{"compound": "GeSi5N8", "space_group": "Pm", "system": "neutral Ge self-interstitial, 28-atom supercell", "method": "DFT (PBEsol)", "maximum host-atom displacement Δr_max [Å]": 0.221}
{"compound": "Hf2TiC3(10-10) slab", "space_group": "P-3m1", "system": "11.2-Å-thick slab", "method": "DFT (PBE)", "work function φ [eV]": 3.59}
{"compound": "β-manganese(IV) oxide", "system": "Sn incorporated on the Mn sublattice, 1 of 8 replaced", "method": "DFT (PBEsol)", "unit-cell parameter a [Å]": 4.422, "lattice parameter c [Å]": 2.890, "average distance from the impurity site to the 6 nearest atoms [Å]": 2.015, "relative change in volume per atom [%]": 4.597}
{"compound": "rock salt zirconium(IV) carbide(001) slab", "space_group": "Fm-3m", "system": "14.0-Å-thick slab", "method": "DFT (PBEsol)", "E_surf [J m⁻²]": 1.82, "lab value": "ZrC (Fm-3m): mean surface energy = 0.9 J/m²"}